Computed values

compound; space group; system; theory; calculated electronic band gap [eV]
AlNaSe2; I-42d, no. 122; -; HSE; 3.70
Zr2Hf2PtSe10; P3m1; +1.5% uniaxial strain along [11-20]; HSE; 0.64